Calculated properties

Q: What does r²SCAN+rVV10 on rescaled r²SCAN geometries give for I_i migration in TiSi2 in Fddd (ground state I on a Si site with the Si atom pushed out, axes a < b < c) (remark: not checked against measurements; the small cell strains the interstitial, raising its energy; the small cell strains the saddle, raising its energy; one hop wasn't confirmed by a DFT saddle, so a barrier may be higher; by separate channels that join only at a higher energy)?
A: The classical (010) in-plane migration barrier (no ZPE) is 3.02 eV and the migration energy E_m within the (010) plane including r2SCAN ZPE is 3.01 eV.